Computed values

formula & space group & theory & remark & result \\
\hline
SrIn2O4 & Pnma & an optimally tuned hybrid (PBE-based, with a spin-orbit correction) & - & calculated difference between the minimum direct gap and the fundamental gap with the optimally tuned hybrid functional 0.06 eV \\
HgAuSeF & P21/m & an optimally tuned hybrid (PBE-based, with a spin-orbit correction) & - & calculated difference between the minimum direct gap and the fundamental gap with the optimally tuned hybrid functional 0.46 eV \\
CaSnGeO$_5$ & C2/c & an optimally tuned hybrid (PBE-based, with a spin-orbit correction) & - & calculated difference between the minimum direct gap and the fundamental gap with the optimally tuned hybrid functional 0.02 eV \\
CdBeSe2 & I-42d & an optimally tuned hybrid (PBE-based, with a spin-orbit correction) & - & calculated difference between the minimum direct gap and the fundamental gap with the optimally tuned hybrid functional 0.00 eV \\
chalcopyrite-type CuPN$_2$ & - & an optimally tuned hybrid (PBE-based, with a spin-orbit correction) & - & calculated difference between the minimum direct gap and the fundamental gap with the optimally tuned hybrid functional 0.33 eV \\
ZnTe & F-43m & an optimally tuned hybrid (PBE-based, with a spin-orbit correction) & - & calculated difference between the minimum direct gap and the fundamental gap with the optimally tuned hybrid functional 0.00 eV \\
calcium aluminum arsenide Ca$_3$AlAs$_3$ & Pnma & an optimally tuned hybrid (PBE-based, with a spin-orbit correction) & - & calculated difference between the minimum direct gap and the fundamental gap with the optimally tuned hybrid functional 0.00 eV \\
MgZn3S4 & P-43m & an optimally tuned hybrid (PBE-based, with a spin-orbit correction) & - & calculated difference between the minimum direct gap and the fundamental gap with the optimally tuned hybrid functional 0.00 eV \\
zinc indium tin phosphide ZnIn$_2$SnP$_4$ & I$\bar{4}$2m & an optimally tuned hybrid (PBE-based, with a spin-orbit correction) & - & calculated difference between the minimum direct gap and the fundamental gap with the optimally tuned hybrid functional 0.00 eV \\
Li$_2$SiO$_3$ & Cmc2$_1$ & an optimally tuned hybrid (PBE-based) & - & calculated difference between the minimum direct gap and the fundamental gap with the optimally tuned hybrid functional 0.34 eV; tuned fraction of short-range exact exchange 38.2 %; spread Ω of the Wannier function used in the optimal tuning 1.08 Å² \\
silver indium telluride AgIn$_5$Te$_8$ & P$\bar{4}$2m & an optimally tuned hybrid (PBE-based, with a spin-orbit correction) & - & calculated difference between the minimum direct gap and the fundamental gap with the optimally tuned hybrid functional 0.00 eV \\
magnesium gallium fluoride MgGaF$_5$ & C2/c & an optimally tuned hybrid (PBE-based, with a spin-orbit correction) & - & calculated difference between the minimum direct gap and the fundamental gap with the optimally tuned hybrid functional 0.00 eV \\
indium gallium oxide In$_2$Ga$_4$O$_9$ & C2/m & an optimally tuned hybrid (PBE-based, with a spin-orbit correction) & - & calculated difference between the minimum direct gap and the fundamental gap with the optimally tuned hybrid functional 0.01 eV \\
Sr(SH)Br & P6$_3$mc & an optimally tuned hybrid (PBE-based, with a spin-orbit correction) & - & calculated difference between the minimum direct gap and the fundamental gap with the optimally tuned hybrid functional 0.11 eV \\
rubidium erbium oxide RbErO$_2$ & R$\bar{3}$m & an optimally tuned hybrid (PBE-based) & 4f levels left out & calculated difference between the minimum direct gap and the fundamental gap with the optimally tuned hybrid functional 0.22 eV; tuned fraction of short-range exact exchange 26.5 %; spread Ω of the Wannier function used in the optimal tuning 1.35 Å² \\
olivine Mg$_2$SiO$_4$ & - & an optimally tuned hybrid (PBE-based) & - & calculated difference between the minimum direct gap and the fundamental gap with the optimally tuned hybrid functional 0.00 eV; tuned fraction of short-range exact exchange 36.8 %; spread Ω of the Wannier function used in the optimal tuning 0.83 Å² \\
Sr4As2O & I4/mmm & an optimally tuned hybrid (PBE-based, with a spin-orbit correction) & - & calculated difference between the minimum direct gap and the fundamental gap with the optimally tuned hybrid functional 0.07 eV \\
Ag$_2$ZnSiS$_4$ & Pc & an optimally tuned hybrid (PBE-based, with a spin-orbit correction) & - & calculated difference between the minimum direct gap and the fundamental gap with the optimally tuned hybrid functional 0.11 eV \\
NaGeTe$_2$ & P$\bar{1}$ & an optimally tuned hybrid (PBE-based, with a spin-orbit correction) & - & calculated difference between the minimum direct gap and the fundamental gap with the optimally tuned hybrid functional 0.07 eV \\
silver sulfide Ag$_2$S & Cmcm & an optimally tuned hybrid (PBE-based, with a spin-orbit correction) & - & calculated difference between the minimum direct gap and the fundamental gap with the optimally tuned hybrid functional 0.41 eV \\
CuHgSI & Pna2$_1$ & an optimally tuned hybrid (PBE-based, with a spin-orbit correction) & - & calculated difference between the minimum direct gap and the fundamental gap with the optimally tuned hybrid functional 0.00 eV \\
MgSbF$_5$ & P2$_1$/c & an optimally tuned hybrid (PBE-based, with a spin-orbit correction) & - & calculated difference between the minimum direct gap and the fundamental gap with the optimally tuned hybrid functional 0.00 eV \\
potassium zinc oxide K$_2$Zn$_3$O$_4$ & C2/c & an optimally tuned hybrid (PBE-based, with a spin-orbit correction) & - & calculated difference between the minimum direct gap and the fundamental gap with the optimally tuned hybrid functional 0.00 eV \\
silver magnesium indium selenide AgMg$_2$InSe$_4$ & Cm & an optimally tuned hybrid (PBE-based, with a spin-orbit correction) & - & calculated difference between the minimum direct gap and the fundamental gap with the optimally tuned hybrid functional 0.00 eV \\
SrAuO2 & C2/m & an optimally tuned hybrid (PBE-based, with a spin-orbit correction) & - & calculated difference between the minimum direct gap and the fundamental gap with the optimally tuned hybrid functional 0.01 eV \\
magnesium molybdenum nitride Mg$_3$MoN$_4$ & Pmn2$_1$ & an optimally tuned hybrid (PBE-based, with a spin-orbit correction) & - & calculated difference between the minimum direct gap and the fundamental gap with the optimally tuned hybrid functional 0.07 eV \\
lead zirconium oxide PbZrO$_4$ & P2/c & an optimally tuned hybrid (PBE-based, with a spin-orbit correction) & - & calculated difference between the minimum direct gap and the fundamental gap with the optimally tuned hybrid functional 0.16 eV \\
Ag$_2$ZnSiTe$_4$ & I$\bar{4}$ & an optimally tuned hybrid (PBE-based, with a spin-orbit correction) & - & calculated difference between the minimum direct gap and the fundamental gap with the optimally tuned hybrid functional 0.00 eV \\
Ba(SH)I & P6$_3$mc & an optimally tuned hybrid (PBE-based, with a spin-orbit correction) & - & calculated difference between the minimum direct gap and the fundamental gap with the optimally tuned hybrid functional 0.20 eV \\
Ca(SH)Br & P6$_3$mc & an optimally tuned hybrid (PBE-based, with a spin-orbit correction) & - & calculated difference between the minimum direct gap and the fundamental gap with the optimally tuned hybrid functional 0.00 eV \\
Cs$_3$GeTe$_3$ & C2/c & an optimally tuned hybrid (PBE-based, with a spin-orbit correction) & - & calculated difference between the minimum direct gap and the fundamental gap with the optimally tuned hybrid functional 0.00 eV \\
RaSi$_6$N$_8$ & Imm2 & an optimally tuned hybrid (PBE-based, with a spin-orbit correction) & - & calculated difference between the minimum direct gap and the fundamental gap with the optimally tuned hybrid functional 0.40 eV \\